| Formula | Symmetry | System | Functional | Remark | Result |
|---|---|---|---|---|---|
| Ti2As | - | (001) film, about 14 Å thick | LDA | - | density of states within about 0.2 eV of the Fermi level 1.055 states/eV per atom |
| VGeO4 | I-4 | neutral V interstitial, 30-atom cell | HSE06 | - | calculated gap between filled and empty levels 0.838 eV; net spin moment of the cell 10 μB; largest spin moment on one atom 2.382 μB |
| AlGa₃Pt₄Ca₂ | No. 115 | neutral Ca self-interstitial, relative to the pure elements, supercell of 30 atoms | PBEsol | - | defect formation energy 2.7 eV |
| CoNi5 | P4/mmm | (110) surface, 3.5 Å film | HSE06 | doubtful: the run may have ended in a false, metastable or unconverged electronic or spin state | density of states within about 0.2 eV of the Fermi level 0.227 states/eV per atom; spin polarisation near the Fermi level 0.57 %; largest spin moment on one atom 2.276 μB |
| W₅Ta₄ | No. 139 | (101) surface, 12.1 Å thick film | r2SCAN | - | density of states within about 0.2 eV of the Fermi level 0.772 states/eV per atom |
| MgHgTe2 | P3m1 | (11-20) surface, 6.9 Å film | PBEsol | - | calculated smallest direct gap 1.688 eV |
| Pt₃NiCaO₈ | No. 166 | neutral O vacancy defect (next to 1 Ni and 2 Pt), 26-atom supercell | PBEsol | - | calculated widest gap near the Fermi level 0.727 eV; calculated gap between filled and empty levels 0.727 eV |
| BiMnS₂Br | No. 12 | (100) surface, 12.5 Å thick film | HSE06 | not the ground state | calculated band gap 1.3 eV |
| CuMgP | No. 189 | (101̄0) surface, 10.9 Å thick film | HSE06 | doubtful: it includes the strain energy of another functional's geometry | surface energy 1.1 J/m2 |
| Al₂TeSe₄ | No. 87 | - | HSE06 | - | lattice constant a 7.693 Å; lattice constant c 6.368 Å; density 4.384 g/cm³; mean distance to the nearest neighbour 2.467 Å; mean distance from Al to its 4 nearest neighbours 2.409 Å |
| ReO2F3 | P21/c | W substituting for Re, 1 in 8 | r2SCANh | - | calculated gap between filled and empty levels 2.963 eV; net spin moment of the cell 1 μB; largest spin moment on one atom 0.721 μB |
| Al₂PdFe | No. 123 | - | PBEsol+DMFT | - | largest lasting moment of a d shell in the paramagnet 0.138 μB; largest instantaneous moment of a d shell 1.595 μB; mass enhancement of the quasiparticles 1.202 |